HfV3O9 (space group Cc) by r2SCAN+U -> elastic tensor component C11 58.0 GPa, elastic tensor component C12 22.3 GPa, elastic tensor component C13 10.7 GPa, elastic tensor component C22 82.0 GPa, elastic tensor component C23 35.0 GPa, elastic tensor component C33 68.8 GPa
Sc3MgO (space group Pm, monoclinic) by r²SCAN -> elastic tensor component C11 122 GPa, elastic tensor component C12 21.6 GPa, elastic tensor component C13 42.2 GPa, elastic tensor component C22 114 GPa, elastic tensor component C23 37.1 GPa, elastic tensor component C33 132 GPa
La3Co2Ge4 (space group C2/m, monoclinic) by r²SCAN -> elastic tensor component C46 0.8 GPa
TiCu7Al5 (space group Imm2) by r²SCAN -> elastic tensor component C11 234 GPa, elastic tensor component C12 79.3 GPa, elastic tensor component C13 93.5 GPa, elastic tensor component C22 289 GPa, elastic tensor component C23 57.8 GPa, elastic tensor component C33 275 GPa
BaSr8 (space group C2/m, monoclinic) by r²SCAN -> elastic tensor component C46 -0.3 GPa
Ag2BeGeS4 (space group I-4, tetragonal) by r²SCAN -> elastic tensor component C16 -0.1 GPa
Zn(AsF6)2 (space group P-1, triclinic) by r2SCAN+rVV10 -> elastic tensor component C24 -0.7 GPa, elastic tensor component C25 0.4 GPa, elastic tensor component C26 1.2 GPa, elastic tensor component C34 -0.3 GPa, elastic tensor component C35 -3.0 GPa, elastic tensor component C36 2.7 GPa
La3Ag4In2 (space group C2/m, monoclinic) by r²SCAN -> elastic tensor component C44 21.5 GPa, elastic tensor component C55 20.7 GPa, elastic tensor component C66 18.1 GPa, elastic tensor component C15 -13.9 GPa, elastic tensor component C25 -10.0 GPa, elastic tensor component C35 -11.9 GPa
BaSb2S4 (space group P2_1/c, monoclinic) by r2SCAN+rVV10 -> elastic tensor component C44 19.7 GPa, elastic tensor component C55 16.9 GPa, elastic tensor component C66 21.2 GPa, elastic tensor component C15 -1.8 GPa, elastic tensor component C25 -1.0 GPa, elastic tensor component C35 -4.0 GPa
C9H10NO12Tb (space group P-1, triclinic) by r2SCAN+rVV10 -> elastic tensor component C44 17.0 GPa, elastic tensor component C55 12.2 GPa, elastic tensor component C66 12.6 GPa, elastic tensor component C14 5.6 GPa, elastic tensor component C15 3.5 GPa, elastic tensor component C16 7.8 GPa
Cu2CdGeSe3S (space group Cm, monoclinic) by r²SCAN -> elastic tensor component C46 -0.4 GPa
RbLiN2H4S2O6 (space group P-1, triclinic) by r²SCAN -> elastic tensor component C24 -2.5 GPa, elastic tensor component C25 -0.8 GPa, elastic tensor component C26 -2.5 GPa, elastic tensor component C34 -0.4 GPa, elastic tensor component C35 -4.1 GPa, elastic tensor component C36 -1.5 GPa
GeSi2O6 (space group C2/c, monoclinic) by r²SCAN -> elastic tensor component C44 25.6 GPa, elastic tensor component C55 29.3 GPa, elastic tensor component C66 49.0 GPa, elastic tensor component C15 8.9 GPa, elastic tensor component C25 -7.6 GPa, elastic tensor component C35 -9.6 GPa
C13H28N2O13 (space group P1, triclinic) by r2SCAN+rVV10 -> elastic tensor component C44 1.6 GPa, elastic tensor component C55 5.3 GPa, elastic tensor component C66 6.7 GPa, elastic tensor component C14 -0.9 GPa, elastic tensor component C15 1.7 GPa, elastic tensor component C16 2.0 GPa
YScAu2 (space group Amm2) by r²SCAN (remark: elastically unstable) -> elastic tensor component C44 -1.5 GPa, elastic tensor component C55 33.8 GPa, elastic tensor component C66 52.0 GPa
ScOF (space group P2_1/c, monoclinic) by r²SCAN -> elastic tensor component C46 -14.5 GPa
LaPd4Al (space group Cmmm) by r²SCAN -> elastic tensor component C44 26.3 GPa, elastic tensor component C55 67.6 GPa, elastic tensor component C66 34.0 GPa
PdSiSeS2 (space group C2/m, monoclinic) by r2SCAN+rVV10 -> elastic tensor component C44 18.7 GPa, elastic tensor component C55 3.7 GPa, elastic tensor component C66 6.7 GPa, elastic tensor component C15 0.3 GPa, elastic tensor component C25 -0.3 GPa, elastic tensor component C35 -0.3 GPa
Ti6Ga2Al (space group P-62m) by r²SCAN -> elastic tensor component C11 201 GPa, elastic tensor component C12 68.3 GPa, elastic tensor component C13 95.6 GPa, elastic tensor component C33 124 GPa, elastic tensor component C44 79.3 GPa
Zr2Mn2Ge2C (space group I4/mmm, tetragonal) by r²SCAN -> elastic tensor component C11 233 GPa, elastic tensor component C12 79.2 GPa, elastic tensor component C13 38.0 GPa, elastic tensor component C33 278 GPa, elastic tensor component C44 57.0 GPa, elastic tensor component C66 109 GPa
Pd5Sb (space group C2/m) by r²SCAN -> elastic tensor component C46 -0.5 GPa
NaAlH3BP2O10 (space group C2/c, monoclinic) by r²SCAN -> elastic tensor component C46 -7.1 GPa
LaAgSi2 (space group Cmcm) by r²SCAN -> elastic tensor component C44 65.1 GPa, elastic tensor component C55 54.0 GPa, elastic tensor component C66 74.0 GPa
BiScS2 (space group P2/c) by r2SCAN+rVV10 -> elastic tensor component C44 28.6 GPa, elastic tensor component C55 18.9 GPa, elastic tensor component C66 5.3 GPa, elastic tensor component C15 35.6 GPa, elastic tensor component C25 -1.6 GPa, elastic tensor component C35 -10.0 GPa